- amorphous SiO2 with 4.1 Si-CH3 per nm², C atom (in a molecule with no bond to the surface; bonded to H and 2 N) of intact adsorbed imidazole, coverage 0.69 per nm²: PBEsol ΔSCF on r2SCAN+rVV10 geometries (remark: not checked against measurements; one small patch, and a learned potential made the glass) core-level C 1s binding-energy shift (relative to C bonded to H and 2 N in gaseous imidazole) -1.45 eV